We ran RPBE ΔSCF on r²SCAN+rVV10 geometries on a surface Ti atom (bonded to 3 O, and to O and 2 Cl of the adsorbate; 1.1 Å above the adsorbate-free surface's top heavy atom) beside intact adsorbed MoOCl4 on TiN(111) with a complete O monolayer at the would-be N positions and 1/3 ML of H bound to O (coverage 1.08 per nm²) (remark: its lab check passed, but had no case like this; an idealized termination; a bond of the surface opens) and found that its Ti 2p3/2 binding energy shift relative to the substrate peak is 0.25 eV.